DFT results

* Hf2TaNi2Si3 (Cm): SevenNet-0 (machine-learned potential) formation energy -0.8 eV per atom
* KTa3O8 (Pmmn, no. 59): SevenNet-l3i5 (machine-learned potential) formation energy -2.8 eV per atom
* In2AlP3 (P3m1, no. 156): MACE-MPA-0 (machine-learned potential) formation energy -0.3 eV per atom
* RhPtCuAl3 (Pmmm, no. 47): DFT-PBE (remark: doubtful: it includes the strain energy of another functional's geometry) formation energy -0.4 eV per atom